{"compound": "bare Ru(0001)", "system": "surface Ru atom (bonded to 9 Ru, and to N of the adsorbate; 0.1 Å above the adsorbate-free surface's top heavy atom) beside intact adsorbed NH3, coverage 0.99 per nm²", "method": "RPBE ΔSCF on r2SCAN+rVV10 geometries", "core-level Ru 3d5/2 binding energy (from the Fermi level, calibrated to one measured line) [eV]": 279.84, "core-level Ru 3d5/2 binding-energy shift (relative to the substrate's own line) [eV]": -0.15}
{"compound": "pristine (1̄11) facet of m-ZrO₂", "system": "Ru atom (bonded to 10 C) of intact adsorbed Ru(EtCp)2, coverage 0.75 per nm²", "method": "r2SCAN ΔSCF on r2SCAN+rVV10 geometries", "remark": "its lab check passed, but had no case like this; its calibration, in a metal, may not carry over; less sure for a transition metal in a compound", "core-level Ru 3d5/2 binding energy (from the vacuum level of the adsorbate-free surface, calibrated to one measured line) [eV]": 285.59}
{"compound": "clean RuAl(110) surface", "system": "surface Ru atom (bonded to 6 Al and 4 Ru, and to I of the adsorbate; level with the adsorbate-free surface's top heavy atom; one of 6 alike) beside reacted TiI4 (split into I3Ti (on Al and Ru) and I (on Al and Ru)), coverage 1.00 per nm²", "method": "PBEsol ΔSCF on r2SCAN+rVV10 geometries", "remark": "its lab check passed, but had no case like this; its calibration, in a metal, may not carry over; other products may be lower", "core-level Ru 3d5/2 binding energy (from the Fermi level, calibrated to one measured line) [eV]": 278.58}
{"compound": "hydrogen-passivated Si(100)-2×1 surface with a single H on every dimer atom", "system": "Ru atom (in C5H5Ru; bonded to 5 C, and to 3 Si of the surface) of the adsorbed product of the step Si-H* + RuCp2 → Si-Ru(C5H5)* + CpH, coverage 0.85 per nm²", "method": "r2SCAN ΔSCF on r2SCAN+rVV10 geometries", "remark": "its lab check passed, but had no case like this; its calibration, in a metal, may not carry over; the product may have lower forms; less sure, as electrons probably drifted into a level that the hole pulls down; less sure for a transition metal in a compound", "core-level Ru 3d5/2 binding energy (from the vacuum level of the adsorbate-free surface, calibrated to one measured line) [eV]": 284.86}